Calculated properties

Within a mean-field microkinetic model on optB88-vdW//rev-vdW-DF2 (worse than guessing on published processes), thermal ALD of MoSi2 on Mo/Si-terminated tetragonal MoSi2(110) from MoCl4, then SiH4, then H2 (doses: 10 Pa for 2 s then 100 Pa for 10 s then 100 Pa for 10 s, with 5 s purges) (remark: this model missed its lab check; a dose's limit may be the assumed depth at some temperatures) is found to have a low-temperature edge of the ALD window for temperatures scanned from 50 to 400 °C of 125 °C and a maximum deposition temperature within the ALD window, scanned from 50 to 400 °C of 400 °C.
Within a mean-field microkinetic model on r2SCAN+rVV10//rev-vdW-DF2 (worse than guessing on published processes), Ir thermal ALD process Ir(CH₂CHCH₂)(CO)₃/CH₃CH₂I/H₂ on Ir(111) (doses: 10 Pa for 2 s then 100 Pa for 10 s then 100 Pa for 10 s, with 5 s purges) (remark: this model missed its lab check; the model has no sink for the precursor's carbon, so any that stays limits growth; the window has gaps) is found to have a low-temperature edge of the ALD window for temperatures scanned from 50 to 400 °C of 100 °C.
Within a mean-field microkinetic model on optB88-vdW//rev-vdW-DF2 (worse than guessing on published processes), thermal ALD of Ru on Ru(0001) from Ru(hfac)2(CO)2, then NH3, then H2 (doses: 10 Pa for 2 s then 100 Pa for 10 s then 100 Pa for 10 s, with 5 s purges, hfac: hexafluoroacetylacetonate) (remark: this model missed its lab check; the model has no sink for the precursor's carbon, so any that stays limits growth) is found to have a low-temperature edge of the ALD window for temperatures scanned from 50 to 400 °C of 375 °C.
Within a mean-field microkinetic model on r2SCAN+rVV10//rev-vdW-DF2 (worse than guessing on published processes), AB-type thermal ALD of Mo on Mo(111) (A = Mo(CH2CHCH2)Cp(CO)2, B = O₂) (doses: 10 Pa for 2 s then 100 Pa for 10 s, with 5 s purges) (remark: this model missed its lab check; the growth of metal is probably false, as such processes give oxides; the precursor already loosens a ligand as it lands; the model has no sink for the precursor's carbon, so any that stays limits growth; saturation is unsure, as dense layers rebuild the surface) is found to have a low-temperature edge of the ALD window for temperatures scanned from 50 to 400 °C of 350 °C.
Within a mean-field microkinetic model on optB88-vdW//rev-vdW-DF2 (worse than guessing on published processes), the thermal ALD process for CoSi₂ with CoCl₂ as the first precursor and SiH₃Cl as the second reactant on Co- and Si-co-terminated CoSi₂(110) (doses: 10 Pa for 2 s then 100 Pa for 10 s, with 5 s purges) (remark: this model missed its lab check; growth may be false or begin too cold, as the functionals may put it too far downhill; growth from the precursor alone may be false; some by-products' volatility is assumed; saturation is unsure, as dense layers rebuild the surface; a dose's limit may be the assumed depth at some temperatures) is found to have a low-temperature edge of the ALD window for temperatures scanned from 50 to 400 °C of 50 °C and a maximum deposition temperature within the ALD window, scanned from 50 to 400 °C of 125 °C.